Simulation summary

Ru in P63/mmc, ordered alloy formed by replacing 1 out of every 16 Ru atoms with W, neutral Ru15W cell of symmetry P-6m2, in tension along [0001], other stresses relaxed
functional: DFT-PBEsol
remark: not checked against measurements; earlier instabilities weren't tested; the pure host has one before its peak
ideal tensile strength (first peak of the true stress): 47.4 GPa
engineering tensile strain at the peak stress: 11.2 %

InP in F-43m, ordered alloy formed by replacing 1 out of every 8 In atoms with Y, neutral In7YP8 cell of symmetry F-43m, in tension along [111], other stresses relaxed
functional: RPBE
remark: not checked against measurements; earlier instabilities weren't tested
ideal tensile strength (first peak of the true stress): 8.04 GPa
engineering tensile strain at the peak stress: 13.9 %
change in the ideal tensile strength from the pure host's: -13.5 %

Cu in Fm-3m, ordered alloy formed by replacing 1 out of every 16 Cu atoms with Cd, neutral Cu15Cd cell of symmetry Im-3m, in tension along [110], other stresses relaxed
functional: DFT (r2SCAN)
remark: not checked against measurements; earlier instabilities weren't tested
ideal tensile strength (first peak of the true stress): 4.33 GPa
engineering tensile strain at the peak stress: 6.2 %
change in the ideal tensile strength from the pure host's: -20.4 %